First-principles data

At the r²SCAN+D4 level, a (11-20)-oriented surface of CdInPSe [R3m] (t$_{film}$ = 6.3 Å) shows an IP of 5.65 eV.

According to HSE06+D3(BJ), a free-standing 2D crystal of Lu$_2$PbCl$_2$ [R-3m] (number of layers: 2) has an E$_{vac}$ − E$_{CBM}$ of 3.18 eV.

According to HSEsol, a free-standing 2D crystal of CoTeI [C2/m] (number of layers: 3) has an IP of 5.29 eV.

In experiments on undoped LiNbO3 (R3c), the optical gap is 3.8 eV (optical absorption). According to PBE0-1/3, a substitutional Sb impurity at the Li site in ferroelectric LiNbO$_3$ [R3c] (1/8 substitution) (remark: doubtful: the moment doesn't fit the electron count, so bands are partly filled on this k-mesh) has a calculated max. energy gap near E$_F$ of 2.865 eV, a calculated energy gap between occupied and unoccupied states of 0.000 eV, a total spin moment m$_s$ of the cell of 0.750 Bohr magnetons and a largest atomic spin magnetic moment of 0.179 Bohr magnetons.

According to DFT-r2SCAN, a (001)-oriented surface of Mg$_2$LaY$_2$ [Cmcm] (t$_{film}$ = 11.0 Å) has a calculated band gap E$_g$ of 0.00 eV.

At the DFT-r2SCAN level, a substitutional Bi impurity at the Mn site in tau-MnAl [P4/mmm] (1/16 substitution) shows an electronic density of states near the Fermi level (within about 0.4 eV) of 0.528 states/eV per atom, a spin polarisation near the Fermi level of -29.94 % and a largest atomic spin magnetic moment of 3.292 Bohr magnetons.

According to DFT-PBEsol, Ta5Mo [P-3m1] has an electronic density of states near the Fermi level (within about 0.4 eV) of 1.106 states/eV per atom.

At the DFT-r2SCAN level, Mn$_2$AgAuCu$_2$Al$_2$ [P-4m2] shows a magnetization M of 0.94 μ_B/atom.